DFT results

Formula & Symmetry & Method & Volume [Å³/atom] \\
\hline
GaAlSb2 & R3m & DFT (PBE) & 30.2 \\
Cr2TaNbO8 & C222 & MACE-MPA-0 (machine-learned potential) & 12.5 \\